Na<sub>3</sub>Ce<sub>2</sub>ThTe<sub>6</sub> in #12 was studied in r²SCAN+rVV10, where its magnetic moment equals 0.23 Bohr magnetons per atom.

Within r²SCAN+U, NbVO<sub>4</sub> in #14 is found to have an atomic volume of 11.1 A^3/atom.

Hf<sub>2</sub>ZrNi<sub>2</sub>Pd<sub>2</sub>P<sub>4</sub> in #6 was studied in r2SCAN, where its reflectivity (450 nm) equals 46 %, its reflectivity (550 nm) equals 48 %, its reflectivity (633 nm) equals 51 % and its reflectivity (650 nm) equals 51 %.

Within r²SCAN+rVV10, K<sub>2</sub>As in #166 is found to have a number of electrons in occupied 3p states per K atom of 6.0, a VBM-referenced center of mass of the occupied K 3p partial DOS of -15.18 eV, a number of electrons in occupied 4s states per As atom of 1.7, a VBM-referenced center of mass of the occupied As 4s partial DOS of -9.56 eV, a number of electrons in occupied 4p states per As atom of 4.4 and a VBM-referenced center of mass of the occupied As 4p partial DOS of -1.45 eV.

tetragonal Sr2CaBiP in P4/mmm was studied in r²SCAN+rVV10, where its n-type DOS effective mass equals 0.067 mₑ, its effective conduction band density of states (300 K) equals 4.3e+17 cm^-3, its energy offset of the second conduction band from the first equals 0.56 eV, its hole effective mass equals 0.29 mₑ, its valence band DOS mass equals 0.34 mₑ and its effective DOS N<sub>v</sub> (T = 300 K) equals 4.9e+18 cm^-3.

Within r2SCAN, the 99Ru Mössbauer spectrum of Sc<sub>5</sub>Ru<sub>4</sub>Cd in #123 is found to have a site-averaged isomer shift δ<sub>IS</sub> (rel. to Ru metal) of -0.09 mm/s.

In<sub>2</sub>SbP in #115 was studied in r²SCAN+rVV10, where its first-neighbor distance r(In–P) equals 2.60 angstrom and its first-neighbor distance r(In–Sb) equals 2.78 angstrom.

Within r²SCAN+rVV10, C<sub>6</sub>H<sub>4</sub>CuN<sub>5</sub> in #2 is found to have a number of electrons in occupied 1s states per H atom of 0.6 and a VBM-referenced center of mass of the occupied H 1s partial DOS of -7.09 eV.